{"formula": "β-Si3N4", "case": "interstitial platinum atom (Pt_i), charge -1, spin 1/2, about C3h symmetry, nucleus: N with 3 Si at 1.73 to 1.74 Å, 5.42 Å from the atom with the most spin, mean of 6 alike", "xc": "PBEsol on HSE06 geometries", "remark": "this charge is never the stable one", "a_iso(¹⁴N) [MHz]": 1.24, "axial part b of the ¹⁴N hyperfine interaction (A∥ = a_iso + 2b) [MHz]": 0.13, "¹⁴N quadrupole coupling constant e²qQ/h [MHz]": -2.25, "local spin population from Voronoi analysis [electrons]": 0.003}
{"formula": "zinc-blende SiGe", "sg": "F-43m", "case": "N on Si's site, an ordered alloy, charge 0, spin 1/2, about Td symmetry, nucleus: N with 4 Ge at 2.11 to 2.13 Å, part of the defect, 2.11 Å from the atom with the most spin", "xc": "PBEsol on HSE06 geometries", "a_iso(¹⁴N) [MHz]": 189, "axial part b of the ¹⁴N hyperfine interaction (A∥ = a_iso + 2b) [MHz]": 0.00, "¹⁴N quadrupole coupling constant e²qQ/h [MHz]": 0.00, "local spin population from Voronoi analysis [electrons]": 0.091}
{"formula": "ZnO", "case": "missing zinc atom adjacent to substitutional nitrogen on the oxygen site (V_Zn–N_O), charge -2, spin 1/2, about Cs symmetry, nucleus: N with 3 Zn at 1.90 to 1.91 Å, part of the defect and with the most spin", "xc": "HSE06", "a_iso(¹⁴N) [MHz]": 35.6, "axial part b of the ¹⁴N hyperfine interaction (A∥ = a_iso + 2b) [MHz]": 39.2, "¹⁴N quadrupole coupling constant e²qQ/h [MHz]": 4.95, "EFG asymmetry (Vxx − Vyy)/Vzz": 0.02, "local spin population from Voronoi analysis [electrons]": 0.901, "s-projected spin magnetization within the atom's PAW sphere [electrons]": 0.024}
{"formula": "wurtzite GaN", "sg": "P63mc", "case": "Cu on Ga's site, charge 0, spin 1, about Cs symmetry, nucleus: N with 3 Ga at 1.91 to 1.95 Å and 1 Cu at 1.96 Å, 1.96 Å from the atom with the most spin, mean of 2 alike", "xc": "DD-PBE0 on HSE06 geometries", "a_iso(¹⁴N) [MHz]": 5.37, "axial part b of the ¹⁴N hyperfine interaction (A∥ = a_iso + 2b) [MHz]": 2.96, "¹⁴N quadrupole coupling constant e²qQ/h [MHz]": -0.97, "local spin population from Voronoi analysis [electrons]": 0.156}
{"formula": "Si2N2O", "sg": "Cmc21", "case": "vacancy of N, charge 0, spin 1/2, about C1 symmetry, nucleus: N with 3 Si at 1.71 to 1.73 Å, 1.72 Å from the atom with the most spin", "xc": "DD-PBE0 on HSE06 geometries", "remark": "a lower, rearranged state exists; the state is in doubt", "a_iso(¹⁴N) [MHz]": 18.4, "axial part b of the ¹⁴N hyperfine interaction (A∥ = a_iso + 2b) [MHz]": 1.86, "¹⁴N quadrupole coupling constant e²qQ/h [MHz]": -2.07, "local spin population from Voronoi analysis [electrons]": 0.037}
{"formula": "rutile GeO2", "sg": "P4_2/mnm", "case": "substitutional nitrogen on the oxygen site (N_O), charge 0, spin 1/2, about C2v symmetry, nucleus: N with 3 Ge at 1.91 to 1.93 Å, part of the defect and with the most spin", "xc": "HSE06", "a_iso(¹⁴N) [MHz]": 34.3, "axial part b of the ¹⁴N hyperfine interaction (A∥ = a_iso + 2b) [MHz]": 42.4, "¹⁴N quadrupole coupling constant e²qQ/h [MHz]": 3.89, "EFG asymmetry (Vxx − Vyy)/Vzz": 0.07, "local spin population from Voronoi analysis [electrons]": 0.900, "s-projected spin magnetization within the atom's PAW sphere [electrons]": 0.024}
{"formula": "AlN", "case": "interstitial hydrogen atom adjacent to substitutional oxygen on the nitrogen site (H_i–O_N), charge +1, spin 1/2, about Cs symmetry, nucleus: N with 4 Al at 1.89 to 1.91 Å and 1 H at 2.08 Å, 2.08 Å from the atom with the most spin, mean of 2 alike", "xc": "DD-PBE0 on HSE06 geometries", "remark": "this charge is never the stable one", "a_iso(¹⁴N) [MHz]": 15.4, "axial part b of the ¹⁴N hyperfine interaction (A∥ = a_iso + 2b) [MHz]": 4.62, "¹⁴N quadrupole coupling constant e²qQ/h [MHz]": 0.44, "local spin population from Voronoi analysis [electrons]": 0.084}
{"formula": "h-BN", "sg": "P63/mmc", "case": "interstitial H next to interstitial H, at the measured lattice, charge -1, spin 1/2, about C2h symmetry, nucleus: N with 3 B at 1.44 to 1.45 Å, 3.49 Å from the atom with the most spin, mean of 2 alike", "xc": "HSE06", "remark": "this charge is never the stable one", "a_iso(¹⁴N) [MHz]": 0.06, "axial part b of the ¹⁴N hyperfine interaction (A∥ = a_iso + 2b) [MHz]": 0.25, "¹⁴N quadrupole coupling constant e²qQ/h [MHz]": -0.13, "EFG asymmetry (Vxx − Vyy)/Vzz": 0.17, "local spin population from Voronoi analysis [electrons]": 0.004, "local p-channel spin population (PAW-sphere projection) [electrons]": 0.003}